DFT results

With r²SCAN, we obtain for beta-silicon nitride in P6_3/m (remark: doubtful: it includes the strain energy of another functional's geometry) a relative energy E_rel (reference: I-43d structure) of -98.11 meV per atom.